Q: What does optB88-vdW//rev-vdW-DF2 give for the bond-breaking step that turns adsorbed CH2CH into adsorbed CH2C plus hydrogen adatom on Al/Ru-terminated RuAl(110) (remark: the same calculation in rev-vdW-DF2 missed its lab check)?
A: The activation energy from the adsorbed reactant is 0.44 eV.

Q: What does HSE06 ΔSCF give for an added O atom (bonded to 1 O at 1.41 Å, 1 Zn at 2.01 Å and 1 In at 2.33 Å; 6.2 Å into the amorphous InGaZnO4 from the interface) at interstitial O (charge +2; 6.2 Å into the amorphous InGaZnO4 from the interface) in a stack of amorphous SiO2 on amorphous InGaZnO4 (remark: atoms' shifts narrowly missed their lab check; one small model of the interface; includes a wider rearrangement of the stack; an unsure alignment; atoms move off their sites)?
A: The O 1s XPS peak shift toward higher binding energy from the average position inside the amorphous InGaZnO4 before the defect is introduced is 2.42 eV.

Q: What does ωB97M-V/SMD//B3LYP-D4 give for the oxidative attack of aqueous H2O2, accompanied by the H3O⁺ ion, on the In–As bond of the In(OH)2(H2O)-AsH2 cluster representing InAs (3 more explicit waters, c(etchant) = 1 mol/L, etchant preassembled, oxidation in multiple steps) (remark: this method missed its lab check; probably too high, as this functional overestimates saddles with a long O-O bond; includes the metal's uptake of water; the metal may hold too few waters)?
A: The relative Gibbs free energy of TS1 vs. separated reactants (As–O formation with O–O cleavage, 25 °C) is 48.6 kJ mol⁻¹.

Task: estimate the r2SCAN-D4//ωB97X-D3(BJ) result for the gas-phase dissociation Fe(CO)3(py) → Fe(CO)2(py) + CO (py: pyridine) (remark: not checked against measurements).
Answer: energy required to break the bond at T = 0 K 1.74 eV